At the PET-OMAD-S (machine-learned potential) level, Cd6SnSeTe6 in Cm (remark: doubtful) shows a bulk modulus K of 52 GPa.
At the HSE06@PBE level, GeWO5 in I4mm shows a theoretical smallest direct gap of 4.138 eV.
According to HSE06@PBE, a two-dimensional structure of Zn2PBr (uniaxial strain ε_xx = -1.5%, x ∥ shortest lattice vector) has a theoretical smallest direct gap of 1.147 eV.
At the PET-MAD-S 1.6 (machine-learned potential) level, Mg3S2Se in P-3m1 ((11-20)-plane biaxial strain: +2%, cell clamped out of plane) shows an E(ε) − E(0) of 8.168 meV/atom and an average of the two in-plane principal stresses (tension taken as positive) of 3.369 GPa.